DFT (r2SCAN) predicts that TaAl2 [P4/mmm] has a density of states N(E) averaged over approximately EF ± 0.4 eV of 0.560 states/eV per atom and a maximum phonon frequency at Γ (simulation cell) of 356.4 cm⁻¹.
DFT (LDA) gives Mg8Cu2AlZn [P422] (uniaxially strained by +0.5% along [001]) a density of states N(E) averaged over approximately EF ± 0.4 eV of 0.367 states/eV per atom.
vdW-DF-cx predicts that HfPtSe2Te2 [Cm] has a density of states N(E) averaged over approximately EF ± 0.4 eV of 0.227 states/eV per atom.
HSE12 gives Hf6ScInN2 [Amm2] a density of states N(E) averaged over approximately EF ± 0.4 eV of 0.368 states/eV per atom and an enthalpy of mixing ΔH_mix from the Cmcm end members Hf3InN and Hf3ScN of 18.20 meV/atom.
rMS-RPBEl predicts that Hf4GaPbAs6 [I-42m] has a density of states N(E) averaged over approximately EF ± 0.4 eV of 0.393 states/eV per atom.
PBEsol+SOC predicts that VMo3 [Immm] has a density of states N(E) averaged over approximately EF ± 0.4 eV of 0.567 states/eV per atom.
vdW-DF2 gives Ta3Nb3S4 [Amm2] (remark: doubtful) a density of states N(E) averaged over approximately EF ± 0.4 eV of 0.516 states/eV per atom.
DFT (PBEsol) gives La6SbPSe4 [C2/m] (fixed La6AsPSe4 cell) a density of states N(E) averaged over approximately EF ± 0.4 eV of 0.473 states/eV per atom.
rev-vdW-DF2 gives lead diselenide [Pa-3] (fixed PbS2 cell) (remark: doubtful) a density of states N(E) averaged over approximately EF ± 0.4 eV of 0.453 states/eV per atom.
r²SCAN+rVV10 predicts that Ni6In5Sn [R32] (strained +0.75% in shear between [0001] and [1-100]) has a density of states N(E) averaged over approximately EF ± 0.4 eV of 0.498 states/eV per atom, an E_strained − E_unstrained of 0.148 meV/atom and a shear stress σs of 0.376 GPa.
HSE06+D3(BJ) predicts that WTiSe3Te [P3m1] (ε_biax = -4.5% in the (0001) plane) has a density of states N(E) averaged over approximately EF ± 0.4 eV of 0.245 states/eV per atom, an E_strained − E_unstrained of 43.40 meV/atom and an average in-plane stress (tensile positive) of -7.882 GPa.
AM05 predicts that Hf6C [P-31m] has a density of states N(E) averaged over approximately EF ± 0.4 eV of 0.832 states/eV per atom.
DFT (PBEsol) predicts that ZrTiV4Mo6 [C2/m] has a density of states N(E) averaged over approximately EF ± 0.4 eV of 1.052 states/eV per atom.
SOGGA predicts that CoNiZn2 [I4/mmm] has a density of states N(E) averaged over approximately EF ± 0.4 eV of 0.878 states/eV per atom.
BEEF-vdW predicts that Co4HfZrGe4 [Cmmm] has a density of states N(E) averaged over approximately EF ± 0.4 eV of 0.723 states/eV per atom.
DFT (r2SCAN) predicts that Mg2HfZr3In6 [I4mm] (4.5 GPa) has a density of states N(E) averaged over approximately EF ± 0.4 eV of 0.469 states/eV per atom.
SCAN+rVV10 gives V5NbC2N4 [Amm2] a density of states N(E) averaged over approximately EF ± 0.4 eV of 0.328 states/eV per atom.
DFT (r2SCAN) gives ZrMo2N3 [P-6m2] a density of states N(E) averaged over approximately EF ± 0.4 eV of 0.458 states/eV per atom.
revTPSS gives In4Au4BiSb3 [P-43m] (fixed In4Ni4BiSb3 cell) a density of states N(E) averaged over approximately EF ± 0.4 eV of 0.446 states/eV per atom.
vdW-DF-C09 gives LiIrBi2O6 [R3] a density of states N(E) averaged over approximately EF ± 0.4 eV of 0.505 states/eV per atom.
hybrid DFT (HSE06) predicts that BaTeSeS [Pmm2] has a density of states N(E) averaged over approximately EF ± 0.4 eV of 0.099 states/eV per atom.
WC gives Ti3Si3Mo2Ru4 [I4/mmm] a density of states N(E) averaged over approximately EF ± 0.4 eV of 0.543 states/eV per atom.
hybrid DFT (HSE06) gives SrCu2O3 [Cmmm] a density of states N(E) averaged over approximately EF ± 0.4 eV of 0.222 states/eV per atom.
optB88-vdW predicts that V2Zn3 [P-1] has a density of states N(E) averaged over approximately EF ± 0.4 eV of 0.703 states/eV per atom, a spin polarization near the Fermi level of -4.23 % and a largest local spin magnetic moment μ_spin of 0.239 Bohr magnetons.